Simulation summary

- LiFeF6 (space group P42nm): r2SCAN+U site moments (Fe) 2.51 μB